Calculated properties

DFT-LDA gives Sn replacing In (Sn_In) (12-fold site) in Ag₇Cu₂In₃ (space group Pm) (1 in 9) a density of states within about 0.4 eV of the Fermi level of 0.297 states/eV per atom.

HSE06 hybrid DFT gives Sn substituting for Ti (site 1 of 2) in Ti4BiN2S (space group P-6m2) (1 in 16) a density of states within about 0.4 eV of the Fermi level of 0.370 states/eV per atom.

HISS predicts that CdSnS₂ (space group P4/mmm) has a density of states within about 0.4 eV of the Fermi level of 0.095 states/eV per atom.

r2SCAN meta-GGA predicts that a neutral Al-on-Pd antisite (next to 4 Pd and 8 Pt) in Pt4Pd3Al (space group I4/mmm) (32-atom cell) has a density of states within about 0.4 eV of the Fermi level of 0.800 states/eV per atom.